{"formula": "the reaction AlH3(N(CH3)3)* → AlH2(N(CH3)3)* + H* on Al-terminated θ-CuAl2(001) precovered with 2.2 hfac per nm²", "case": "1.83 nm² cell, hfac: hexafluoroacetylacetonate", "xc": "harmonic transition-state theory on optB88-vdW//rev-vdW-DF2", "remark": "the same calculation in rev-vdW-DF2 missed its lab check on clean surfaces' barriers; the layer has a lower arrangement that the search missed; counts from the reactant's rearranged layer; the top may be too high, as its layer is in a higher form than the reactant's; the search may have missed a lower arrangement of the layer; may be too fast, as any rise to the separated fragments isn't counted", "log10(sr) at 300 °C, with sr the reactive sticking coefficient without blocking by the layer": 0.0}